Simulation summary

* GaAlS2Se (Cm): r2SCAN+D3(BJ)-ATM hole effective mass (harmonic mean over directions) 1.051 mₑ
* CaSnSe₂ (R3̄m): DFT-LDA (remark: without LO-TO splitting) maximum zone-center phonon frequency (no LO-TO splitting) 210 cm⁻¹
* K₂AuCuSe₂ (C2/m): r²SCAN softest optical mode frequency at q = 0 (negative if unstable) 25.03 cm⁻¹, average electronic part of the relative permittivity 4.776, n_avg (long-wavelength limit, mean over directions) 2.185
* YInI₄ (C2/m): r2SCAN+rVV10 Γ-point frequency of the computational cell's topmost phonon branch 176.1 cm⁻¹
* Sr₃Ca₃SiS₈ (R3̄m): rev-vdW-DF2 computed lowest direct band-gap energy E_dir 1.084 eV
* Ti₃W₂Ru (P4/mmm): PBEsol+DMFT computed band gap 0.00 eV
* Hf₄NiCu (P4/mmm): SevenNet-0 (machine-learned potential) V/N 18.5 Å³ per atom
* CdSn₂As₂ (R3̄m): BEEF-vdW mean density of states in a window of roughly ±0.2 eV centred on EF 0.326 states/eV per atom
* Sc₄As₃S (Cmmm), biaxially strained by -2% in the (001) plane: MS-PBEl mean density of states in a window of roughly ±0.2 eV centred on EF 0.219 states/eV per atom
* TiSiC₂ (Cm): GGA-PBEsol polycrystalline transverse sound velocity 4.271 km/s, Debye temperature ΘD from the average sound velocity 631.6 K
* ordered Ta₀.₅Nb₀.₅VO₅ (Amm2): GGA-PBEsol (remark: without LO-TO splitting) maximum zone-center phonon frequency (no LO-TO splitting) 981 cm⁻¹
* CuMnAs (P4/nmm), -3% biaxial strain parallel to (001), zero out-of-plane strain: CHGNet 0.3.0 (machine-learned potential) (remark: not the ground state) softest optical mode frequency at q = 0 (negative if unstable) 56.69 cm⁻¹
* AgCOBr (Pmn2₁): SOGGA11-X computed band gap 5.93 eV
* chalcopyrite AgGaS2 (I-42d), -1.5% uniaxial strain along [001]: HSE computed lowest direct band-gap energy E_dir 2.256 eV, energy relative to the unstrained structure 0.521 meV atom⁻¹, σ_uniaxial (tensile > 0) -0.506 GPa [lab value: unstrained AgGaS2 (chalcopyrite, I-42d): band gap 2.7 eV (298 K)]
* IBrCl₂ (P1̄): MACE-MPA-0+D3(BJ) (machine-learned potential) (remark: doubtful: it relaxed to a cell whose proportions differ from the given one's by over 8%) Hill shear modulus 4.61 GPa, E_VRH 11.59 GPa, VRH Poisson's ratio 0.258
* MnNiTe₄ (P2/m): r2SCAN+rVV10 magnetic moment 0.56 μB per atom
* Ag₅Pd (P6̄2m), same cell size and shape as Ag₅In: GGA-PBEsol (remark: without LO-TO splitting) maximum zone-center phonon frequency (no LO-TO splitting) 157 cm⁻¹
* HfSnS₄ (Cmmm): HSE (remark: doubtful) computed band gap 0.30 eV
* ordered CdGe₀.₅Si₀.₅As₂ (I4̄), at 1.5 GPa: DD-r2SCANH computed lowest direct band-gap energy E_dir 1.091 eV
* ZrPtGa₅ (P4/mmm): GGA-PBEsol mean density of states in a window of roughly ±0.2 eV centred on EF 0.390 states/eV per atom, Hill shear modulus 40.75 GPa, E_VRH 109.3 GPa, elastic stiffness coefficient c11 173.7 GPa, elastic stiffness coefficient c12 75.66 GPa, elastic stiffness coefficient c13 86.94 GPa
* Ga3Al2P2Sb3 (R3m): r2SCAN+D3(BJ) hole effective mass (harmonic mean over directions) 0.169 mₑ
* RuIr₇ (Fm3̄m): GFN1-xTB (tight binding) (remark: without LO-TO splitting) maximum zone-center phonon frequency (no LO-TO splitting) 126 cm⁻¹
* Al₃InAsBi₃ (Pmm2): GGA-PBEsol V/N 30.9 Å³ per atom
* TiIrCoAl (F-43m), on the lattice of HfIrCoAl: HSE magnetic moment 0.25 μB per atom
* GeTe₂ (P2₁/c): r2SCAN+D3(BJ) computed band gap 0.21 eV [lab value: GeTe2 (phase not stated): optical gap 0.81 eV (film, annealed at 160 °C, partly crystallised, Tauc plot)]
* ordered Ta₀.₅Nb₀.₅CoSi (P4̄m2), +1.5% biaxial strain parallel to (001), zero out-of-plane strain: DD-r2SCANH+SOC (remark: doubtful: the step to a band edge, which was taken from another method's bands, may not hold here) computed lowest direct band-gap energy E_dir 1.754 eV
* InYAuAg (F-43m): DFT-LDA VRH Poisson's ratio 0.378, speed of sound (longitudinal, polycrystalline) 3.730 km/s, polycrystalline transverse sound velocity 1.652 km/s, Debye temperature ΘD from the average sound velocity 205.8 K
* 6H-SiC (P6₃mc), at 7.5 GPa: r²SCAN softest optical mode frequency at q = 0 (negative if unstable) 147.9 cm⁻¹, κl,avg (300 K) 431.4 W m-1 K-1, lattice contribution to the thermal conductivity normal to the c axis at 300 K 489.5 W m-1 K-1, lattice thermal conductivity in the c direction at 300 K 315.3 W m-1 K-1, isotropic average of the lattice thermal conductivity tensor at 300 K in the absence of isotopic disorder 496.4 W m-1 K-1 [lab value: SiC (6H, P63mc): thermal conductivity 4.9 W/(cm K), or 490 W/(m K) (single crystal, in the basal plane, 300 K, n-type, N impurity 1e17 per cm3, longitudinal heat flow); SiC (6H, P63mc) at ambient pressure: thermal conductivity 4.9 W/(cm K) (300 K), thermal conductivity 273 W/(m K) (single crystal, along c, 300 K, semi-insulating)]
* CsGaPH (P3m1): r2SCAN+D4 static εr 10.1
* Ti₄Al₃ (P6/mmm), shear strain of +1.5% between the [11̄00] and [0001] directions: r²SCAN mean density of states in a window of roughly ±0.2 eV centred on EF 0.534 states/eV per atom, energy relative to the unstrained structure 1.103 meV atom⁻¹, shear stress σs 1.452 GPa
* Mg2NH (R-3m): TM ΔHf -0.55 eV per atom
* ZrVMo (Imma): HSE computed band gap 0.00 eV